According to DFT (r2SCAN), an unsupported Ø 1.57 nm nanowire with [110] axial orientation, made of TaP (No. 109) (58 atoms per unit cell, composition Ta₂₉P₂₉) (remark: partly reconstructed from the ideal cut; magnetic here, unlike the bulk, perhaps spuriously; another spin state competes) has a largest atomic magnetic moment of 0.57 μB, a lowest atomic magnetic moment (negative if opposed to the largest) of -0.02 μB and a net sum of the atomic magnetic moments (per 58-atom cell) of 2.09 μB.